Calculated properties

| compound | space group | functional | result |
|---|---|---|---|
| Pd2Pt8In | C2/m, No. 12 | DFT-r2SCAN | Fermi-level DOS including spin-orbit effects 1.18 per eV per atom |
| La2PtAl6Si4 | R-3m, No. 166 | DFT-r2SCAN | real relative permittivity (n² − k²) at 633 nm 5.3; absorptive part ε_2 of the complex permittivity for 633 nm light 22 |
| Zr2Mo2C3 | C2/m, No. 12 | DFT-r2SCAN | size of the Mo NMR quadrupolar coupling C_Q 7.30 MHz; highest pure quadrupole resonance frequency of molybdenum 2.18 MHz |
| TeSe2 | P21/c, No. 14 | r²SCAN+rVV10 shifted to the HSE06 gap | refractive index n (λ → ∞) 3.45; optical permittivity ε_opt 11.9; real part of the complex refractive index at 589 nm 4.53; birefringence in the long-wavelength limit 0.711; 589 nm birefringence 0.817; absorption threshold for vertical transitions at α = 1 μm⁻¹ 1.60 eV |